Computed values

At the DFT-HSE06 level, Al on Ti's site next to a vacancy of O in anatase TiO2 (I41/amd) (in its lowest form at each charge) (remark: an unsure charge correction; the supercell may bias an open shell's anisotropy; not checked against measurements) shows a Fermi level above EV at which the stable charge state changes between +2 and +1, for a hydrostatic volume change of +1.5% of 0.661 eV, a (+2/+1) charge transition level above the VBM at +2% biaxial strain in the (001) plane of 0.643 eV and a Fermi level above EV at which the stable charge state changes between +2 and +1, for the lowest-energy defect orientation at +1% strain under uniaxial stress along [100] of 0.612 eV.
According to DFT-HSE06, Si on Hf's site next to a vacancy of O in HfO2 (Pca21) (in its lowest form at each charge) (remark: the supercell may bias an open shell's anisotropy; its two charges lie on unlike sites or axes; a charge isn't stable at this strain; not checked against measurements) has a Fermi level above EV at which the stable charge state changes between +1 and 0, for a hydrostatic volume change of +1.5% of 4.062 eV and a (+1/0) charge transition level above the VBM at +2% biaxial strain in the (001) plane of 4.165 eV.
At the DFT-HSE06 level, interstitial F next to interstitial F in diamond cubic Si (Fd-3m) (in its lowest form at each charge) (remark: the pair may not be bound) shows a Fermi level above EV at which the stable charge state changes between +2 and 0, for a hydrostatic volume change of +1.5% of 0.066 eV.
According to DFT-HSE06, H at an interstitial site (H_i) in zinc blende boron nitride (lowest-energy structure taken separately for each charge) (remark: not checked against measurements) has a Fermi level above EV at which the stable charge state changes between 0 and -1, for a hydrostatic volume change of +1.5% of 3.973 eV, a defect level (0/-1) above Ev with +2% biaxial strain in the (001) plane, in the energetically preferred orientation of 3.816 eV, a Fermi level above EV at which the stable charge state changes between 0 and -1, for the lowest-energy defect orientation at -1% strain under uniaxial stress along [110] of 3.964 eV and a Fermi level above EV at which the stable charge state changes between 0 and -1, for the lowest-energy defect orientation at +1% strain under uniaxial stress along [110] of 3.988 eV.
According to DFT-HSE06, a substitutional Ru impurity (Ru_Ge) in germanium (lowest-energy structure taken separately for each charge) (remark: a charge isn't stable at this strain) has a Fermi level above EV at which the stable charge state changes between 0 and -1, for a hydrostatic volume change of +1.5% of 0.749 eV, a defect level (0/-1) above Ev with +2% biaxial strain in the (001) plane, in the energetically preferred orientation of 0.500 eV, a Fermi level above EV at which the stable charge state changes between 0 and -1, for the lowest-energy defect orientation at -1% strain under uniaxial stress along [110] of 0.675 eV and a Fermi level above EV at which the stable charge state changes between 0 and -1, for the lowest-energy defect orientation at +1% strain under uniaxial stress along [110] of 0.659 eV.
At the DFT-HSE06 level, a substitutional C impurity at the O site adjacent to a substitutional Si impurity at the Hf site (C_O–Si_Hf) in HZO (Pc) (chemically ordered alloy, most stable configuration at every charge state) (remark: the supercell may bias an open shell's anisotropy; its two charges lie on unlike sites or axes; not checked against measurements) shows a Fermi level above EV at which the stable charge state changes between +2 and +1, for a hydrostatic volume change of +1.5% of 3.343 eV, a thermodynamic transition level ε(+2/+1) relative to the valence band maximum, uniaxial stress along [100] giving -1% strain of 3.457 eV and a thermodynamic transition level ε(+2/+1) relative to the valence band maximum, uniaxial stress along [100] giving +1% strain of 3.455 eV.
At the DFT-HSE06 level, As on Ga's site in CuAu-I ordered InGaAs2 (P-4m2) (an ordered alloy, in its lowest form at each charge) (remark: a charge isn't stable at this strain; not checked against measurements) shows a Fermi level above EV at which the stable charge state changes between +1 and 0, for a hydrostatic volume change of +1.5% of 0.542 eV and a (+1/0) charge transition level above the VBM at +2% biaxial strain in the (001) plane of 0.537 eV.
At the DFT-HSE06 level, a substitutional B impurity at the Ga site (B_Ga) in gallium nitride (lowest-energy structure taken separately for each charge) (remark: not checked against measurements) shows a Fermi level above EV at which the stable charge state changes between +1 and 0, for a hydrostatic volume change of +1.5% of 0.155 eV and a thermodynamic transition level ε(+1/0) relative to the valence band maximum, uniaxial stress along [100] giving +1% strain of 0.005 eV.
At the DFT-HSE06 level, interstitial As in zinc-blende GaAs (F-43m) (in its lowest form at each charge) (remark: a charge isn't stable at this strain) shows a Fermi level above EV at which the stable charge state changes between +1 and 0, for a hydrostatic volume change of +1.5% of 0.946 eV, a defect level (+1/0) above Ev with -2% biaxial strain in the (001) plane, in the energetically preferred orientation of 1.039 eV, a defect level (+1/0) above Ev with +2% biaxial strain in the (001) plane, in the energetically preferred orientation of 0.882 eV and a Fermi level above EV at which the stable charge state changes between +1 and 0, for the lowest-energy defect orientation at +1% strain under uniaxial stress along [110] of 0.903 eV.